{"formula": "gaseous SnF(hmds)", "case": "name: (bis(trimethylsilyl)amido)fluorotin", "xc": "G0W0@ωB97X-D3(BJ)//ωB97X-D3(BJ)", "remark": "not checked against measurements", "binding energy of occupied level 20, counted from the highest, with levels of like energy grouped [eV]": 22.9, "binding energy of occupied level 21, counted from the highest, with levels of like energy grouped [eV]": 24.8, "binding energy of occupied level 22, counted from the highest, with levels of like energy grouped [eV]": 34.2}